First-principles data

PET-OMat-S (machine-learned potential) run on Al4As4HgSe (R3m, No. 160) finished: shear modulus (Hill average) = 33.92 GPa, Young's modulus (Hill average) = 85.97 GPa, elastic constant C11 = 110.6 GPa, elastic constant C12 = 37.55 GPa, elastic constant C13 = 32.09 GPa, elastic constant C33 = 130.2 GPa
r2SCAN+SOC run on PbRaSe2 (R-3m, No. 166) finished: volume = 35 Å³/atom
LDA run on Sr2ZnGe3 (Cm) (remark: doubtful: it includes the strain energy of another functional's geometry) finished: formation energy = -0.5 eV/atom
MS2 run on KAgH3 (I4/mmm) (remark: doubtful: it includes the strain energy of another functional's geometry) finished: formation energy = 0.0 eV/atom
PBEsol run on TiFeCoGa (F-43m) finished: volume = 12 Å³/atom
r2SCAN+D3(BJ) run on Mo2Se6Ti (P3m1, No. 156), biaxially strained by -1.5% in the (0001) plane (remark: without LO-TO splitting) finished: highest zone-center phonon frequency = 357 cm-1
PET-OMat-S (machine-learned potential) run on CdZn4SeTe4 (R3m) finished: formation energy = -0.5 eV/atom
r2SCAN+D3(BJ) run on WC-type NNb, under uniaxial strain of -3% in the [11-20] direction finished: density of states within about 0.2 eV of the Fermi level = 0.078 states/eV per atom, energy relative to the unstrained cell = 17.41 meV/atom, uniaxial stress, positive in tension = -17.96 GPa
PBEsol run on Mg4SSe3 (I-42m) finished: static dielectric constant = 7
r2SCAN run on Ba3Cr2S6 (I4/mmm) finished: density of states within about 0.4 eV of the Fermi level = 0.171 states/eV per atom, spin polarisation near the Fermi level = 62.42 %, largest spin moment on one atom = 2.786 μB
PET-OMat-S+D3(BJ) (machine-learned potential) run on ordered HgS0.25Se0.25Te0.5 (I-42m, No. 121) finished: formation energy = -0.1 eV/atom
PBE0+SOC run on Al2GeS (I-42d), -1% biaxial strain in the (110) plane finished: computed band gap = 2.4 eV